Compound & Case & Functional & Remark & Isotropic Hf-177 hyperfine coupling constant of the atom with the largest spin density, charge state -1 [MHz] \\
\hline
V_O+H+F near the interface of amorphous HfO$_{2}$ on amorphous SiO$_{2}$ & distance from interface 1 into the amorphous HfO$_{2}$: 0.3 Å & HSE06 & one site in one model; this method missed its lab check & 69.0 \\